oxidation of the Si-Si bond in the silicon cluster model SiF3-SiH3 by aqueous H2O2/HCl, 1 mol dm⁻³ preassociated etchant, 3 further water molecules treated explicitly, oxidation in more than one elementary step | ωB97M-V/SMD//B3LYP-D4 (remark: this method missed its lab check; in ωB97M-V/SMD it lies below a neighboring minimum, so is no barrier from that side) | Gibbs energy of the first transition state relative to the separated reactants (Si-O forms and H transfer, 25 °C): 44.8 kJ/mol
2H-AlN, Hf-vacancy pair (HfAl–VN), total spin moment of 1 μB in the +1 charge state and 2 μB in the 0 charge state | DD-r²SCAN (remark: such values missed their lab check) | vertical emission energy if radiative (electron capture at charge +1): 2.07 eV | vertical photoionization energy (electron release from charge 0): 3.61 eV | vertical emission energy if radiative (hole capture at charge 0): 3.03 eV | vertical photoionization energy (hole release from charge +1): 4.58 eV
low-cristobalite SiO2(101) (single-silanol coverage: 4.9 nm⁻²), band of the symmetric Ge-O stretch of OH bonded to Ge (one mode per cell) at the reacting site before the step Ge-O-H* + Hf(NMe2)4 → Ge-O-Hf(NMe2)3* + HNMe2 (earlier: GeCl4 binds at O-H and loses Cl as HCl, then H2O replaces the grafted group's Cl with OH, releasing HCl (three times)), computational cell 1.6 nm² in area | DFT (PBEsol) | mean length of the stretching bonds: 1.773 Å
layered hexagonal polymorph of Al0.67Sc0.33N (kept unbuckled) containing 4.17% zinc in its cation sublattice and 4.17% oxygen in its anion sublattice, 0 GPa, Al30Sc16Zn2N46O2 quasirandom supercell, single configuration | DFT (PBEsol) (remark: not checked against measurements) | energy relative to the wurtzite phase: 51.3 meV per formula unit
gaseous SiH2(NMe2), name: (dimethylamido)dihydridosilicon | G0W0@ωB97X-D3(BJ)//ωB97X-D3(BJ) (remark: not checked against measurements) | binding energy of occupied level 1 (counted from the highest, with levels of like energy grouped): 7.3 eV | binding energy of occupied level 2 (counted from the highest, with levels of like energy grouped): 9.2 eV | binding energy of occupied level 3 (counted from the highest, with levels of like energy grouped): 10.1 eV | binding energy of occupied level 4 (counted from the highest, with levels of like energy grouped): 12.0 eV | binding energy of occupied level 5 (counted from the highest, with levels of like energy grouped): 12.4 eV | binding energy of occupied level 6 (counted from the highest, with levels of like energy grouped): 12.7 eV
tetragonal Ru2Al3 (I4/mmm), substitutional Bi on the Al site, most stable of the symmetry-inequivalent sites, chemical-potential limits from the pure elements or the onset of spontaneous vacancies, other compounds neglected | optB86b-vdW on r²SCAN geometries (remark: not checked against measurements) | solution energy (Ru-rich, Bi from bulk Bi): 1.74 eV | solution energy (Al-rich, Bi from bulk Bi): 2.85 eV
4H-SiC (P63mc), P on C's site next to vanadium (V, which isn't a vacancy) on Si's site, 4H polytype, charge 0, spin 1, on the quasi-cubic site of C and the quasi-cubic site of Si, about C3v symmetry, nucleus: P with 3 Si at 2.15 to 2.16 Å and 1 V at 2.28 Å, part of the defect, 2.28 Å from the atom with the most spin | HSE06 hybrid DFT (remark: the isotropic part lacks core polarization) | principal ³¹P hyperfine value (smallest in size): -73.1 MHz | principal ³¹P hyperfine value (middle in size): -73.1 MHz | principal ³¹P hyperfine value (largest in size): -74.7 MHz
rutile (TiO2), substitutional Ru impurity at the Ti site (RuTi), charge 0, spin 1, about D2h symmetry, nucleus: O with 3 Ti at 1.91 to 1.99 Å, 5.39 Å from the atom with the most spin, mean of 4 alike | r²SCAN on HSE06 geometries (remark: the sign means little, as η is near 1) | quadrupole coupling eQVzz/h of ¹⁷O: 1.38 MHz
gaseous IrCl2, name: iridium dichloride | G0W0@ωB97X-D3(BJ)//ωB97X-D3(BJ) (remark: not checked against measurements) | binding energy of occupied level 13 (counted from the highest, with levels of like energy grouped): 25.0 eV | binding energy of occupied level 14 (counted from the highest, with levels of like energy grouped): 25.7 eV
ZnTe (F-43m), substitutional Sn impurity at the Te site (SnTe), defect charge -2, carrier-phonon scattering not included | HSE06 (partly with r²SCAN force constants) + T-matrix and Boltzmann transport (remark: the same calculation in r2SCAN missed its lab check on dopants that give free carriers; the defect's scattering is probably a little low; the change in the bonds probably reaches beyond the atoms calculated) | threshold defect concentration (lowering the lattice thermal conductivity at 300 K by 10%): 2.6e+19 cm⁻³ | threshold defect concentration (lowering the lattice thermal conductivity at 300 K by 50%): 3.7e+20 cm⁻³
vitreous SnO2, one H2 molecule, lowest-energy site in one cell, centered 2.32 Å from the nearest atom of the pristine glass, shortest contact H–O 2.01 Å | rev-vdW-DF2 on r²SCAN+rVV10 geometries (remark: not checked against measurements; a learned potential made the glass; for the intact gas, which may also react with the glass) | solution energy (from the free gas, negative if bound): 0.31 eV
bare Cu(100), ordered monolayer of the phosphonic acid C6H2F5O3P (R-PO(OH)2 → RPO3H* + ½ H2, R = pentafluorophenyl), 2.63 molecules per nm², 1 per cell | rev-vdW-DF2 (remark: this kind of calculation missed its lab check) | monolayer thickness (from the uncoated surface's top atom to the molecules', not counting H): 8.3 Å